| Formula | Space group | Functional | Result |
|---|---|---|---|
| calcium palladium vanadium oxide (Ca₂PdV₂O₈) | P-1 | the Bethe-Salpeter equation (on r2SCAN's bands) | lowest singlet exciton binding energy from the Bethe–Salpeter equation 1.493 eV; splitting between the lowest singlet and the lowest bright exciton 986 meV; splitting between the lowest singlet and the first non-dark singlet 986 meV; total oscillator strength of the lowest bright exciton 0.30 per nm³; lowest bright exciton oscillator strength for optimally polarised light 0.9 per nm³; E(S1) − E(T1) 406.3 meV |
| Pb2TiO6 | P42/mnm | r2SCAN+U | shear modulus G 71 GPa; E 188 GPa |
| Al₂PON₃ | P2₁/m | DD-r2SCANH | calculated band gap 5.33 eV |
| TaFe₂Ru₉Ga₂Al₄ | P-1 | r2SCAN | largest local moment 3.03 μB; μ0M 0.00 T; abs((N_↑ − N_↓)/(N_↑ + N_↓)) at EF 0.00 %; min(E_non-FM) − EFM -22 meV per magnetic atom |